First-principles data

DFT (r2SCAN) run on Li3AgBr2 (I4/mmm) finished: computed VBM–CBM gap = 0.38 eV